Computed values

At the PBE+U level, Al2BaO6Sn (R32) shows an effective mass of electrons of 0.18 mₑ.
At the LDA level, CdSn5S6 (Pm) (-1.5% biaxial strain in the (010) plane) (remark: doubtful) shows an effective mass of electrons of 0.44 mₑ.